Simulation summary

* InLaS₂ (R3̄m): AM05 effective mass of electrons 1.31 m₀
* LiCN (Pnma), +2.4% shear strain between [001] and [010]: DFT (r2SCAN) effective mass of electrons 1.08 m₀
* FH₄InNa₂O₄ (P4/nmm): DFT (r2SCAN) effective mass of electrons 0.54 m₀
* BaHf₄O₉ (Pmmn): DFT (PBEsol) effective mass of electrons 0.53 m₀